{"formula": "NaLi2AgI4", "sg": "Aem2", "xc": "PET-MAD-S 1.6+D3(BJ) (machine-learned potential)", "modulus of rigidity (Hill average) [GPa]": 2.78, "Hill-averaged Young's modulus [GPa]": 7.92, "frequency of the highest optical mode at Γ in the computed cell [cm-1]": 315.3, "total energy with respect to the I-42m-ordered phase [meV per atom]": -0.015, "Poisson's ratio (Voigt–Reuss–Hill average)": 0.424, "polycrystalline longitudinal sound velocity [km s⁻¹]": 2.327}